DFT results

crystal; case; method; remark; result
unsupported c-ZrO2(111) film (P-43m, 3 cation layers); bare surfaces, constrained to its original symmetry; r²SCAN+rVV10; "not checked against measurements; keeps its phase only while its symmetry is held"; "layer-averaged bond length for cation layer 1 (layer 1 at the face with the higher vacuum level) 2.184 Å; layer-averaged bond length for cation layer 2 (layer 1 at the face with the higher vacuum level) 2.178 Å; layer-averaged bond length for cation layer 3 (layer 1 at the face with the higher vacuum level) 2.181 Å"
free-standing Hf0.5Zr0.5O2 slab (parent phase: tetragonal P42/nmc, orientation: (112), cation layers: 10); bare slab with cations ordered in alternating Hf and Zr planes, Miller indices for a 3.6 × 3.6 × 5.2 Å cell; r²SCAN+rVV10; "not checked against measurements; it may have no barrier to the lower form; only metastable"; "mean cation–anion bond length in cation layer 1 (numbered from the surface, average of the two faces) 2.076 Å; mean cation–anion bond length in cation layer 2 (numbered from the surface, average of the two faces) 2.100 Å; mean cation–anion bond length in cation layer 3 (numbered from the surface, average of the two faces) 2.142 Å; mean cation–anion bond length in cation layer 4 (numbered from the surface, average of the two faces) 2.135 Å; mean cation–anion bond length in cation layer 5 (numbered from the surface, average of the two faces) 2.143 Å"
free-standing HfO2 slab (parent phase: tetragonal P42/nmc, orientation: (100), cation layers: 8); indexed with a = 3.6 Å, b = 3.6 Å, c = 5.2 Å, coverage of 3 NH3 per 37 Å² on each surface; r²SCAN+rVV10; "not checked against measurements; some molecules are loosely bound and turn easily; sensitive to the arrangement of H"; "layer-averaged bond length for cation layer 1 (layer 1 at the face with the higher vacuum level) 2.130 Å; layer-averaged bond length for cation layer 2 (layer 1 at the face with the higher vacuum level) 2.153 Å; layer-averaged bond length for cation layer 3 (layer 1 at the face with the higher vacuum level) 2.146 Å; layer-averaged bond length for cation layer 4 (layer 1 at the face with the higher vacuum level) 2.144 Å; layer-averaged bond length for cation layer 5 (layer 1 at the face with the higher vacuum level) 2.145 Å; layer-averaged bond length for cation layer 6 (layer 1 at the face with the higher vacuum level) 2.138 Å"